According to PBE0-D3(BJ)/SMD//B3LYP-D4, the aqueous cleavage of the Ge-O bond of Ge(OH)3-OSiH3 (a cluster model of SiGe's oxide) by HO2⁻ (keeping its O-O bond) (associative attack at 1 molar etchant, with 3 more water molecules included explicitly) (remark: this method missed its lab check) has a ΔG(separated reactants → reactant complex) at 25 °C of -11.2 kJ/mol, a Gibbs free energy of the first transition state (Ge-O bond formation) relative to the separated reactants at 25 °C of 14.0 kJ/mol, a Gibbs free energy of the intermediate (adduct) relative to the separated reactants at 25 °C of -17.7 kJ/mol, a Gibbs free energy of TS2 (Ge–O bond cleavage) relative to the separated reactants at 25 °C of 22.0 kJ/mol and a product-complex free energy at 25 °C, referenced to the free reactants of -7.2 kJ/mol.